Calculated properties

At the r2SCAN level, GaN, layered hexagonal, buckling suppressed by constraint, cation-site dopants Mg (12.5%) and Ge (12.5%) (0 GPa, Ga36Mg6Ge6N48 quasirandom supercell, single configuration) (remark: not checked against measurements) shows an energy difference from the wurtzite phase, E − E_wurtzite of 422.7 meV per formula unit.
According to PBEsol, sphalerite-type ZnS with Mg occupying 16.7% of the cation sublattice (0 GPa, Zn40Mg8S48 quasirandom supercell, single configuration) (remark: not checked against measurements) has an energy difference from the wurtzite phase, E − E_wurtzite of -2.2 meV per formula unit.
At the HSE06 on r2SCAN+rVV10 geometries level, rocksalt-structured Zn0.67Mg0.33O with substitutional Zr (4.17% of cation sites) and charge-compensating cation vacancies (4.17% of cation sites) (0 GPa, Zn28Mg16Zr2O48 quasirandom supercell, single configuration) (remark: the same calculation in r2SCAN+rVV10 missed its lab check) shows an energy difference from the wurtzite phase, E − E_wurtzite of 55.5 meV per formula unit.
At the HSE06 on r2SCAN+rVV10 geometries level, GaN, layered hexagonal, buckling suppressed by constraint, cation-site dopants Mg (37.5%) and W (12.5%) (0 GPa, Ga24Mg18W6N48 quasirandom supercell, single configuration) (remark: not checked against measurements; an electronic state is unsure) shows an energy difference from the wurtzite phase, E − E_wurtzite of 128.1 meV per formula unit.
At the HSE06 on r2SCAN+rVV10 geometries level, layered hexagonal (held flat) AlN with Li on 16.7% of the cation sites and Ta on 16.7% of the cation sites (stress-free, one quasi-random Al32Li8Ta8N48 cell) (remark: not checked against measurements) shows an energy difference from the wurtzite phase, E − E_wurtzite of 34.9 meV per formula unit.
At the r2SCAN+rVV10 level, In-doped zinc-blende ZnO (8.33% of cation sites) with 4.17% compensating cation vacancies (0 GPa, Zn42In4O48 quasirandom supercell, single configuration) (remark: not checked against measurements) shows an energy difference from the wurtzite phase, E − E_wurtzite of 12.6 meV per formula unit.
According to HSE06 on r2SCAN+rVV10 geometries, h-BN-like ZnS with 50% Cd substitution on the cation sublattice, layers constrained to be planar (0 GPa, Zn24Cd24S48 quasirandom supercell, single configuration) (remark: not checked against measurements) has an energy difference from the wurtzite phase, E − E_wurtzite of 265.9 meV per formula unit.
According to HSE06 on r2SCAN+rVV10 geometries, rocksalt-structured ZnO with substitutional Si (2.08% of cation sites) and charge-compensating cation vacancies (2.08% of cation sites) (0 GPa, Zn46SiO48 quasirandom supercell, single configuration) (remark: the same calculation in r2SCAN+rVV10 missed its lab check) has an energy difference from the wurtzite phase, E − E_wurtzite of 231.3 meV per formula unit.
At the LDA level, GaN, layered hexagonal, buckling suppressed by constraint, cation-site dopants Mg (12.5%) and Sn (12.5%) (0 GPa, Ga36Mg6Sn6N48 quasirandom supercell, single configuration) (remark: not checked against measurements) shows an energy difference from the wurtzite phase, E − E_wurtzite of 362.9 meV per formula unit.